First-principles data

(110) surface of molybdenum with a 2×1 superstructure of oxygen in threefold hollows at half-monolayer coverage, surface Mo atom (bonded to 2 O and 10 Mo, and to C of the adsorbate; 1.0 Å below the adsorbate-free surface's top heavy atom) beside reacted HfCp2Me2 (split into C11H13Hf (on O) and CH3 (on Mo)), adsorbate coverage of 0.89 per nm² | PBEsol ΔSCF on r²SCAN+rVV10 geometries (remark: its lab check passed, but had no case like this; other products may be lower) | core-level Mo 3d5/2 binding energy (from the Fermi level, calibrated to one measured line) 228.31 eV | core-level Mo 3d5/2 binding-energy shift (relative to the substrate's own line) 0.42 eV